Computed values

formula & symmetry & system & theory & remark & result \\
\hline
monoclinic hafnia & P2$_1$/c & complex of a barium substitutional on hafnium and a lithium interstitial & r²SCAN & - & metastable charge-state transition level (-1/0) referenced to the VBM 0.73 eV \\
monoclinic ZrO2 & P21/c & Ga on Zr's site next to a vacancy of O & r²SCAN & - & metastable charge-state transition level (0/+1) referenced to the VBM 3.43 eV; metastable charge-state transition level (-1/0) referenced to the VBM 2.53 eV \\
beta-Ga2O3 & C2/m & S on O's site next to interstitial Li & r²SCAN & - & metastable charge-state transition level (+3/+4) referenced to the VBM -0.44 eV; metastable charge-state transition level (+2/+3) referenced to the VBM 0.68 eV; metastable charge-state transition level (+1/+2) referenced to the VBM 0.10 eV \\
monoclinic HZO & Pc & complex of a fluorine substitutional on oxygen and a vacancy on the hafnium sublattice, an ordered alloy & r²SCAN & the host may rearrange around F_O–v_Hf(0); F_O–v_Hf can rearrange into a lower defect & metastable charge-state transition level (-1/0) referenced to the VBM 0.97 eV \\
α-quartz silicon dioxide & P3$_2$21 & complex of a sulfur substitutional on oxygen and a copper interstitial & r²SCAN & - & metastable charge-state transition level (0/+1) referenced to the VBM 5.32 eV \\
α-aluminum oxide & R$\bar{3}$c & complex of a carbon substitutional on aluminum and a carbon substitutional on aluminum & r²SCAN & C_Al–C_Al(-4) may not be converged & metastable charge-state transition level (-4/-3) referenced to the VBM 5.19 eV; metastable charge-state transition level (-5/-4) referenced to the VBM 6.64 eV \\
hexagonal La2O3 & P-3m1 & Si on La's site next to interstitial O & HSE & the host may rearrange around Si_La–O_i(-3) & metastable charge-state transition level (-3/-2) referenced to the VBM 4.43 eV; metastable charge-state transition level (-3/-2) under the CBM 0.88 eV \\